r²SCAN run on Al2BP3 [I-4m2] finished: mh* (harmonic average over directions) = 0.344 mₑ
EAM (force field) run on γ-TiAl [P4/mmm] finished: cell volume per atom = 16.7 Å³/atom
BLYP run on hcp Y finished: ρλ figure of merit for basal-plane transport = 13.50 10⁻¹⁶ Ω m², ρ0λ along c = 5.969 10⁻¹⁶ Ω m²
GGA-PBE run on ordered Zn0.75Cd0.25O [Pm-3m, #221] finished: Debye temperature ΘD from the average sound velocity = 416.5 K